| formula | system | theory | remark | Si-I distance in the transition state (breaking bond) [Å] | magnitude of the transition state's imaginary frequency (rigid slab) [cm-1] | net Bader charge on the adsorbate in the transition state [e] | zero-point correction to the forward barrier [eV] |
|---|---|---|---|---|---|---|---|
| SiH<sub>2</sub>I<sub>2</sub>* → SiH<sub>2</sub>I* + I* on the Si-terminated tetragonal MoSi<sub>2</sub>(112) surface with 4.0 N(CH<sub>3</sub>)<sub>2</sub>/nm² preadsorbed | supercell area of 1.24 nm² | rev-vdW-DF2 | the barrier may be too high, as the path starts above the reactants' lowest state; the surface itself rearranges; the layer rearranges into a higher form than its reference, and a lower one may exist; DFT didn't follow the whole path | 2.60 | 180 | -0.53 | -0.09 |